DFT results

r²SCAN predicts that Cu2RuWO6 (P-1) has a theoretical density of 7.40 g/cm³, a formation energy ΔEcp relative to the most competing phases of 58 meV per atom, a cohesive energy of 5.29 eV/atom and a DOS at the Fermi level of 0.16 per eV per atom.